DFT results

Within HSE06 hybrid DFT, MgZnAg4Si2S8 in Amm2 is found to have a formation energy of -0.7 eV/atom. Within DFT (PBEsol), Ca3PdZn8 in C2/m (remark: doubtful: it relaxed to a cell whose proportions differ from the given one's by over 8%) is found to have a formation energy of -0.3 eV/atom. Within rVV10, hexagonal Ba6GaBiSb in P-6, No. 174 (remark: doubtful: it includes the strain energy of another functional's geometry) is found to have a formation energy of -0.7 eV/atom. tetragonal In4Sc2Ag5Pd in I4mm, No. 107 was studied in r2SCAN meta-GGA, where its formation energy equals -0.2 eV/atom. Within HSE06 hybrid DFT, tetragonal Y5Sc4Rh4 in I4/m, No. 87 (remark: doubtful: it includes the strain energy of another functional's geometry) is found to have a formation energy of -0.7 eV/atom. Within DFT (PBEsol), monoclinic SnGaF5 in C2/c, No. 15 is found to have a formation energy of -2.5 eV/atom. MoRh2Cu in I4/mmm was studied in r2SCAN meta-GGA, where its formation energy equals -0.1 eV/atom. Within DFT (PBEsol), tetragonal RhPdBi4 in P4/mmm, No. 123 is found to have a formation energy of -0.2 eV/atom. Within N12, LaSeS in Cm is found to have a formation energy of -1.7 eV/atom. Within DFT-LDA, β-B3Si (remark: doubtful: it includes the strain energy of another functional's geometry) is found to have a formation energy of 0.0 eV/atom. Within SOGGA, monoclinic TaNbMo10 in C2/m, No. 12 is found to have a formation energy of -0.1 eV/atom. Cu10Sn3 in P63/m was studied in vdW-DF-C09 (remark: doubtful: it includes the strain energy of another functional's geometry), where its formation energy equals 0.0 eV/atom. monoclinic CaGa4 in C2/m, No. 12 was studied in vdW-DF-C09 (remark: doubtful: it includes the strain energy of another functional's geometry), where its formation energy equals -0.4 eV/atom. Within r2SCAN meta-GGA, orthorhombic Ta2Mo4BC3 in Amm2, No. 38 is found to have a formation energy of 0.0 eV/atom. monoclinic Ca2Cu2Ga in C2/c, No. 15 was studied in SevenNet-0 (machine-learned potential), where its formation energy equals -0.3 eV/atom. orthorhombic Nb2MoSiGe in Pmc21, No. 26 was studied in PET-OMat-S (machine-learned potential), where its formation energy equals -0.4 eV/atom. tetragonal Cu2CrSe4 in P-42m, No. 111 was studied in r2SCAN+rVV10, where its formation energy equals -0.3 eV/atom. Within r2SCAN meta-GGA, triclinic Ca5Ge3O11 in P-1, No. 2 is found to have a formation energy of -2.7 eV/atom. monoclinic RbK3Ga4H4 in Pm, No. 6 was studied in DFT (PBEsol), where its formation energy equals -0.2 eV/atom. Within PET-OMAD-S (machine-learned potential), monoclinic Y3PdPtCd4 in Cm, No. 8 is found to have a formation energy of -0.6 eV/atom. orthorhombic La2GaSi5 in Amm2, No. 38 was studied in PET-MAD-S 1.6 (machine-learned potential), where its formation energy equals -0.4 eV/atom. tetragonal Fe5PtPd4 in P4/mmm, No. 123 was studied in DFT (PBEsol), where its formation energy equals -0.1 eV/atom. hexagonal SrAuP in P-6m2, No. 187 was studied in MS1 (remark: doubtful: it includes the strain energy of another functional's geometry), where its formation energy equals -0.9 eV/atom. triclinic Zr2BrCl3I4 in P1, No. 1 was studied in rev-vdW-DF2, where its formation energy equals -1.6 eV/atom.